Task: estimate the DFT (PBEsol) result for Ba5CaAs6 (Amm2).
Answer: mixing energy relative to CaAs and BaAs in the P$\bar{6}$2m structure 11.98 meV per atom

Task: estimate the DFT (PBEsol) result for Nb2WCrC2 (P4mm).
Answer: atomic volume 12.1 A^3/atom

Q: What does OFR2 give for a neutral gallium-site vacancy ($\mathrm{V_{Ga}}$) (site 1 of 2) in GaAl$_{2}$As$_{3}$ (Pm) (24-atom cell, from the pure elements) (remark: doubtful: it includes the strain energy of another functional's geometry)?
A: The E$_{f}$ is 3.68 eV.

Task: estimate the r²SCAN+rVV10 result for Ni$_{2}$SeTe$_{2}$ (001) (P$\bar{1}$) (5.0 Å film).
Answer: work function Φ 4.97 eV

Q: What does SG4 give for NbAlCo$_{2}$ (I$\bar{4}$m2)?
A: The near-Fermi-level density of states (DOS, window half-width ≈ 0.4 eV) is 0.772 states/eV per atom.

Task: estimate the HSE06 hybrid DFT result for Ba$_{2}$SbSnP (100) (P2$_{1}$/m) (22.1 Å film).
Answer: electron affinity χ 2.43 eV

Q: What does OFR2 give for a neutral nitrogen-site vacancy ($\mathrm{v_{N}}$) (next to 5 Ti and 1 V) in Ti$_{5}$VC$_{3}$N$_{3}$ (Pm) (24-atom cell, from the pure elements) (remark: doubtful: it includes the strain energy of another functional's geometry)?
A: The E$_{f}$ is 2.75 eV.

Q: What does DFT (PBEsol) give for Al3PAsSb (C2221)?
A: The wavenumber of the lowest-lying optical phonon at the Brillouin zone centre (negative if imaginary) is 71.23 1/cm.

Task: estimate the mTASK result for a neutral tellurium-on-lead antisite ($\mathrm{Te_{Pb}}$) (site 1 of 5) in Pb$_{5}$CdSe$_{3}$Te$_{3}$ (Pmm2) (24-atom cell).
Answer: maximum spin magnetic moment on a single atom 0.001 μ_B

Q: What does HSE06 hybrid DFT give for Sr$_{2}$RhNi$_{3}$Sb$_{4}$ (P$\bar{4}$m2)?
A: The near-Fermi-level density of states (DOS, window half-width ≈ 0.4 eV) is 0.448 states/eV per atom.

Q: What does HLE16 give for SrPb$_{2}$Te$_{3}$ (11$\bar{2}$0) (P$\bar{3}$m1) (6.9 Å film)?
A: The electron affinity χ is 4.18 eV.

Q: What does vdW-DF-cx give for a neutral sulfur self-interstitial ($\mathrm{S_{i}}$) in TiSnTaS$_{6}$ (Cm) (27-atom cell, from the pure elements) (remark: doubtful: it includes the strain energy of another functional's geometry)?
A: The E$_{f}$ is 1.37 eV.